DFT results

the reaction RuOF4(g) + SiH(CH3)3(g) → Ru(s) + SiF4(g) + CO(g) + 2 H2(g) + 2 CH3(g) was studied in CCSD(T) with measured sublimation enthalpies, where its ΔH_298K for the reaction equals -5.78 eV.
Within r2SCAN + T-matrix and Boltzmann transport, Sc on Mg's site in MgO (Fm-3m) (charge +1, no free-carrier scattering) (remark: this method missed its lab check on dopants that give free carriers; the defect's scattering is probably a little low) is found to have a κ_L at 300 K with 1 × 10¹⁷ defects/cm³ of 53.8 W/(m K), a 300 K lattice thermal conductivity at a defect density of 1E18 cm-3 of 53.7 W/(m K), a lattice thermal conductivity (LTC) with 1 × 10^19 defects/cm^3 at T = 300 K of 53.1 W/(m K), a lattice thermal conductivity κ_L (300 K, 1e20 defects/cm³) of 48.5 W/(m K) and a κ_lat(300 K) at a defect concentration of 1×10²¹ cm⁻³ of 33.1 W/(m K).
Within r²SCAN, dirhodium phosphide (Fm-3m) (r2SCAN structure) is found to have a ballistic conductance per unit area across the (001) plane of 0.800 ×10¹⁵ S/m², a ballistic conductance per unit area across the (110) plane of 0.770 ×10¹⁵ S/m² and a ballistic conductance per unit area across the (111) plane of 0.782 ×10¹⁵ S/m².
interstitial carbon near the interfaces of SiO2 on the polar basal faces of 4H-SiC (0.6 Å into the amorphous SiO2 from interface 2, the C face, (000-1), of 4H-SiC against SiO2, bonded to 1 C + 2 O at charge +2, bonded to 1 C + 1 H + 1 O + 1 Si at charge -2) was studied in HSE06 (remark: one site in one model; includes a wider rearrangement of the stack; this method missed its lab check; includes rebonding), where its configuration coordinate displacement ΔQ for the +2/0 transition equals 10.7 amu^½ Å.
Within scalar-relativistic r2SCAN, a free pair of neutral zinc and iodine atoms (lowest electronic state found) is found to have an ε_HOMO(R = 0.3 Å) of -2.69 eV, an ε_HOMO(R = 0.35 Å) of -2.77 eV, an ε_HOMO(R = 0.4 Å) of -1.16 eV, an ε_HOMO(R = 0.45 Å) of -2.14 eV, an ε_HOMO(R = 0.5 Å) of -3.24 eV and an ε_HOMO(R = 0.6 Å) of -2.70 eV.
Within rev-vdW-DF2//PBE0-D3(BJ), the gas-phase reaction Si(CH3)3(N(C(CH3)(NCH(CH3)2))(CH(CH3)2)) → Si(CH3)3(N(C(CH3)(N))(CH(CH3)2)) + CH3CHCH3 (remark: not checked against measurements) is found to have a ΔH_298K of reaction of 308.1 kJ mol⁻¹.
Rh3P2 (P-4m2) (r2SCAN structure) was studied in r2SCAN + SOC (remark: the lattice has imaginary phonons at 295 K in one or more functionals), where its ballistic conductance per unit area across the (001) plane equals 0.531 ×10¹⁵ S/m², its ballistic conductance per unit area across the (100) plane equals 0.481 ×10¹⁵ S/m², its ballistic conductance per unit area across the (110) plane equals 0.460 ×10¹⁵ S/m², its ballistic conductance per unit area across the (101) plane equals 0.475 ×10¹⁵ S/m² and its ballistic conductance per unit area across the (111) plane equals 0.462 ×10¹⁵ S/m².
gaseous BCl2(PH3)⁺ (singlet, cation of: dichloro(phosphine)boron) was studied in ωB97X-D3(BJ), where its ZPVE equals 0.948 eV and its max. harmonic vib. freq. equals 2581 cm^-1.